Computed values

Compound, Theory, Elastic stiffness coefficient c12 [GPa], Elastic stiffness coefficient c44 [GPa], Largest atomic spin magnetic moment [Bohr magnetons], ν_VRH, "Speed of sound (longitudinal, polycrystalline) [km/s]", Polycrystalline shear wave velocity [km/s], experiment
bcc Fe, DFT (PBEsol), 173.9, 127.3, 2.072, 0.300, 6.516, 3.484, "C12 = 141 GPa (α, bcc, single crystal, 298 K), C44 = 118 GPa (bcc, single crystal, 298 K), ordered moment = 2.2 μB (for Fe, polarized neutron diffraction), Poisson's ratio = 0.28 (α, 293 K), longitudinal speed of sound = 5.84 km/s, transverse speed of sound = 3240 m/s (293 K)"